{"formula": "triclinic SnO(OH)2", "sg": "P1, no. 1", "xc": "r2SCAN+rVV10", "magnetization M [Bohr magnetons per atom]": 0.0}
{"formula": "Li4BN2H", "sg": "Immm", "case": "no spin", "xc": "r2SCAN meta-GGA", "V/N [Å3/atom]": 9}